Simulation summary

| Compound | Space group | Case | Theory | Remark | Result |
|---|---|---|---|---|---|
| scheelite-type scandium orthovanadate | - | antisite Sc on the vanadium sublattice, in the growth environment that most promotes this defect | r²SCAN with HSE06 band edges | further charges may be stable | formation energy with Fermi level in mid gap 2.22 eV |
| Ag2FeSnSe4 | Pmn21 | (110) surface, ending in Sn over Se, from the bulk band edges | r²SCAN+rVV10 | - | ionization potential 5.41 eV |